r²SCAN run on orthorhombic ruthenium diboride finished: S11 at 0 K = 2.62 1/TPa, S22 at 0 K = 2.26 1/TPa, S33 at 0 K = 1.54 1/TPa, S12 at 0 K = -0.83 1/TPa, S13 at 0 K = -0.31 1/TPa, S23 at 0 K = -0.31 1/TPa
r²SCAN run on BaCu₂O₃ [Cmmm] finished: S11 at 0 K = 6.00 1/TPa, S22 at 0 K = 5.24 1/TPa, S33 at 0 K = 11.0 1/TPa, S12 at 0 K = -2.45 1/TPa, S13 at 0 K = -1.16 1/TPa, S23 at 0 K = -1.45 1/TPa
r²SCAN run on Ti₃Sn [Cmcm] finished: S11 at 0 K = 5.78 1/TPa, S22 at 0 K = 7.30 1/TPa, S33 at 0 K = 6.03 1/TPa, S12 at 0 K = -1.71 1/TPa, S13 at 0 K = -1.00 1/TPa, S23 at 0 K = -2.21 1/TPa
r²SCAN run on W5Si3 [I4/mcm] finished: elastic compliance sum S11 + S12 at 0 K = 1.78 1/TPa, S13 at 0 K = -0.72 1/TPa, S33 at 0 K = 2.87 1/TPa